Simulation summary

Crystal; System; Theory; Remark; 0 K dissociation energy [eV]
gas-phase dissociation MgCp(tBu)⁺ → MgCp + tBu⁺; -; ωB97M-V//ωB97X-D3(BJ); not checked against measurements; 1.81
gas-phase dissociation MgH(NEt2)⁻ → MgH⁻ + NEt2; -; ωB97M-V//ωB97X-D3(BJ); "not checked against measurements; the ion is at best metastable"; 2.22
the gas-phase dissociation Sc(NH2)(OEt)2⁺ → Sc(NH2)(OEt)⁺ + OEt; -; ωB97M-V//ωB97X-D3(BJ); "not checked against measurements; a structure keeps a stray imaginary mode"; 2.37
gas-phase dissociation MnCp(C2H4)(CO)2⁺ → Mn(C2H4)(CO)2⁺ + Cp; -; ωB97M-V//ωB97X-D3(BJ); "not checked against measurements; the double hybrid and the other functionals disagree"; 3.01
the gas-phase dissociation MnCp(CO)2(NH3)⁺ → MnCp(CO)2⁺ + NH3; -; ωB97M-V//ωB97X-D3(BJ); "not checked against measurements; the double hybrid and the other functionals disagree; a ground state's spin is unsure"; 1.47
gas-phase dissociation BMe2(hfac)⁻ → BMe2⁻ + hfac; hfac: hexafluoroacetylacetonato; ωB97M-V//ωB97X-D3(BJ); not checked against measurements; 7.88
the gas-phase dissociation ScEt2(NH2)⁺ → ScEt(NH2) + C2H5⁺; -; ωB97M-V//ωB97X-D3(BJ); not checked against measurements; 3.60
the gas-phase dissociation ScEt2(OH)⁻ (rearranged) → ScEt(OH) + C2H5⁻; -; ωB97M-V//ωB97X-D3(BJ); not checked against measurements; 3.32
gas-phase dissociation PtCpMe3⁻ (rearranged) → PtMe3 + Cp⁻; -; ωB97M-V//ωB97X-D3(BJ); not checked against measurements; 1.77
the gas-phase dissociation Hf(NMe2)(OH)3⁺ → Hf(OH)3 + NMe2⁺ (rearranged); -; ωB97M-V//ωB97X-D3(BJ); not checked against measurements; 2.31
gas-phase dissociation Y(NH2)(OEt)2⁻ → Y(OEt)2⁻ + NH2; -; ωB97M-V//ωB97X-D3(BJ); not checked against measurements; 3.58
gas-phase dissociation YH(NMe2)2⁻ → Y(NMe2)2⁻ + H; -; ωB97M-V//ωB97X-D3(BJ); not checked against measurements; 2.74
gas-phase fragmentation [SeH(NiPr2)]⁻ (weakly associated fragments) → [SeH]⁻ + NiPr2; -; ωB97M-V//ωB97X-D3(BJ); not checked against measurements; 0.46
the gas-phase dissociation TaCl4(Me-amd)⁻ → TaCl4⁻ + Me-amd; Me-amd: N,N'-dimethylacetamidinato; ωB97M-V//ωB97X-D3(BJ); "not checked against measurements; a ground state's spin is unsure"; 4.10
gas-phase dissociation LaCl3(thf)⁺ → LaCl3 + THF⁺; thf: tetrahydrofuran; ωB97M-V//ωB97X-D3(BJ); not checked against measurements; 1.12
gas-phase dissociation PtCpMe3⁺ → PtMe3 + Cp⁺; -; ωB97M-V//ωB97X-D3(BJ); not checked against measurements; 3.84
gas-phase dissociation Sn(OEt)4⁻ → Sn(OEt)3 + OEt⁻; -; ωB97M-V//ωB97X-D3(BJ); not checked against measurements; 2.77
gas-phase dissociation Co(CO)(NO)(NCMe)⁻ (rearranged) → Co(CO)(NCMe)⁻ (rearranged) + NO; NCMe: acetonitrile; ωB97M-V//ωB97X-D3(BJ); "not checked against measurements; the double hybrid and the other functionals disagree; the ion may have a lower form; spin-contaminated; a ground state's spin is unsure"; 1.93
gas-phase dissociation Sb(SiMe3)Cl2⁻ → SbCl2 + SiMe3⁻; -; ωB97M-V//ωB97X-D3(BJ); not checked against measurements; 3.46
gas-phase dissociation Zr(NHMe)(NMe2)3⁻ → Zr(NMe2)3⁻ + NHMe; -; ωB97M-V//ωB97X-D3(BJ); "not checked against measurements; the ion is at best metastable"; 3.49
gas-phase dissociation BMe2(SiMe3)⁻ → BMe(SiMe3)⁻ + CH3; -; ωB97M-V//ωB97X-D3(BJ); "not checked against measurements; more diffuse functions might bind the anion more; the ion is at best metastable"; 3.81
the gas-phase dissociation Ni(OH)(dmamp)⁺ → Ni(dmamp) + OH⁺; dmamp: 1-dimethylamino-2-methyl-2-propoxo; ωB97M-V//ωB97X-D3(BJ); not checked against measurements; 9.05
gas-phase dissociation ScPhCl2⁻ (rearranged) → ScCl2 + Ph⁻; -; ωB97M-V//ωB97X-D3(BJ); "not checked against measurements; unsure, as CCSD(T) disagrees"; 3.85
gas-phase dissociation SiMe3(NMe2)⁺ → SiMe3 + NMe2⁺ (rearranged); -; ωB97M-V//ωB97X-D3(BJ); not checked against measurements; 2.37